Formula  Space group  Method  Volume [Å³/atom]
copper titanium oxide Cu₂TiO₄  Imma, No. 74  r2SCAN+U  10.5
LaCmAu2  Amm2  DFT (r2SCAN)  26.4
BaAuInO4  P-1  DFT (r2SCAN)  16.8
Na4CaTeI4  I4/mmm  DFT (r2SCAN)  33.3
scandium zirconium oxide Sc₂ZrO₅  P2₁/c, No. 14  DFT (r2SCAN)  11.7
HgMnS2  Pna21  DFT (r2SCAN)  23.5
manganese iron oxide Mn₃Fe₉O₁₆  Pm, No. 6  r2SCAN+U  11.0
gold tin fluoride AuSnF₃  P1̄, No. 2  r2SCAN+rVV10  14.9
ZrNiCu2  Cm  DFT (r2SCAN)  13.8
Zr2Re3Zn  P63/mmc  DFT (r2SCAN)  17.0
lutetium magnesium zirconium nitride Lu₃MgZrN₅  P3m1, No. 156  DFT (r2SCAN)  13.1
lithium iron fluoride Li₂FeF₄  I4₁/amd, No. 141  r2SCAN+U  10.0
TiVO4(NO3)  P21/m  r2SCAN+rVV10  13.2
SnSiF  P1̄, No. 2  r2SCAN+rVV10  20.6
BaWCu2  P-3m1  DFT (r2SCAN)  23.9
copper aluminum antimonide Cu₃Al₂₀Sb₂₁  P1, No. 1  DFT (r2SCAN)  28.2